Computed values

reaction AlH2* + CuI* → AlH2I* + Cu* on Cu(111) by RPBE//rev-vdW-DF2 → activation barrier from the separately adsorbed reactants 0.14 eV